DFT results

Sc4ZrIn3 in I4/mmm, #139 / DFT-r2SCAN / average Bader charge of Sc 1.24 e / average Bader charge of Zr -0.45 e / average Bader charge of In -1.50 e
Sr2Ga7Sn in P-4m2, #115 / DFT-r2SCAN / ε2^inter(0.5 eV) 34 / ε2^inter(0.75 eV) 26 / ε2^inter(1 eV) 21 / ε2^inter(1.25 eV) 21 / ε2^inter(1.5 eV) 24 / ε2^inter(2 eV) 27